- monoclinic KBiSTe (space group Cm, #8): GGA-PBEsol energy relative to the R3m order with 33% unlike pairs 92.39 meV/atom